Mo2Ru4AgAl (R-3m), ε_[0001] = -3.6%, uniaxial by TM -> density of states within about 0.2 eV of the Fermi level 0.311 states/eV per atom, energy relative to the unstrained cell 21.51 meV/atom, uniaxial stress, positive in tension -13.79 GPa